formula, symmetry, case, functional, result
Tl2BiSbS4, C2/m, applied [100]–[010] shear of +4.5%, PET-OMAD-S (machine-learned potential), energy relative to the unstrained cell 5.615 meV/atom; shear stress 1.570 GPa
KYZr2O6, P4/mmm, -, GGA-PBEsol, volume 14 Å³/atom